DFT results

r2SCAN run on interstitial Ge near the interface of HfO2/SiO2 on Si0.75Ge0.25(001) strained to Si, 0.9 Å into the Si0.75Ge0.25 from interface 4, the lower (001) face of Si0.75Ge0.25 against SiO2, bonded to 3 O at charge +2, bonded to 2 Si at charge -1 (remark: one site in one model; shallow levels aren't counted) finished: sole stable charge state within the Si0.75Ge0.25 band gap = 0.00 e
TASK run on N on Si's site with added H near the interface of pseudomorphic Si0.75Ge0.25 on Si(001), 7.9 Å deep in Si0.75Ge0.25, measured from interface 1 (remark: one site in one model; shallow levels aren't counted; the passivant doesn't stay bonded at the defect) finished: sole stable charge state within the Si0.75Ge0.25 band gap = 0.00 e
r2SCAN run on C on Si's site near the interface of SiO2 on Si0.75Ge0.25(001) strained to Si, 3.5 Å deep in Si0.75Ge0.25, measured from interface 1 (remark: one site in one model; shallow levels aren't counted) finished: sole stable charge state within the Si0.75Ge0.25 band gap = 0.00 e